Calculated properties

Task: estimate the r2SCAN meta-GGA result for a self-localized electron in post-perovskite magnesium metagermanate (remark: no self-trapped carrier was found).
Answer: trapping energy 0.00 eV

Task: estimate the r2SCAN meta-GGA result for a self-trapped electron in RhGeTe (Pbca) (remark: no self-trapped carrier was found).
Answer: trapping energy 0.00 eV

Q: What does r2SCAN+rVV10 give for a self-trapped hole polaron in CdInPS (R3m, No. 160) (remark: no self-trapped carrier was found)?
A: The trapping energy is 0.00 eV.

Q: What does r2SCAN meta-GGA give for a self-localized electron in α-quartz germania (P3₁21, No. 152) (remark: no self-trapped carrier was found)?
A: The trapping energy is 0.00 eV.

Task: estimate the r2SCAN meta-GGA result for a self-trapped hole polaron in CdZnS₂ (P4̄m2, No. 115) (remark: no self-trapped carrier was found).
Answer: trapping energy 0.00 eV

Task: estimate the r2SCAN meta-GGA result for a self-trapped hole polaron in chalcopyrite zinc germanium arsenide (remark: no self-trapped carrier was found).
Answer: trapping energy 0.00 eV

Q: What does r2SCAN meta-GGA give for a self-trapped hole polaron in BaSn₂O₃ (C2/c, No. 15) (remark: no self-trapped carrier was found)?
A: The trapping energy is 0.00 eV.

Task: estimate the r2SCAN meta-GGA result for a self-trapped hole polaron in magnesium germanium nitride (MgGeN₂) (I4̄2d, No. 122).
Answer: trapping energy 0.01 eV, height of the level above the top of the valence band 0.46 eV and distortion energy E_dist 0.45 eV

Task: estimate the r2SCAN meta-GGA result for a self-trapped hole polaron in antimony(III) sulfate (Sb₂(SO₄)₃) (P2₁/c, No. 14).
Answer: trapping energy 1.09 eV, height of the level above the top of the valence band 2.86 eV and distortion energy E_dist 1.77 eV

Q: What does r2SCAN+rVV10 give for a self-localized electron in ZrSnS₃ (Pnma, No. 62) (remark: no self-trapped carrier was found)?
A: The trapping energy is 0.00 eV.

Task: estimate the r2SCAN meta-GGA result for a self-trapped hole in Zn2BeO3 (Imm2) (remark: no self-trapped carrier was found).
Answer: trapping energy 0.00 eV

Q: What does r2SCAN meta-GGA give for a self-trapped hole polaron in TaVO₅ (P2₁/c, No. 14)?
A: The trapping energy is 0.56 eV, the height of the level above the top of the valence band is 1.59 eV, the distortion energy E_dist is 1.03 eV and the barrier height for site-to-site hopping is 0.07 eV.